Computed values

We ran DFT (LDA) on CoPdNi in P-3m1, no. 164 (remark: doubtful: it includes the strain energy of another functional's geometry) and found that its formation energy is 0.1 eV/atom.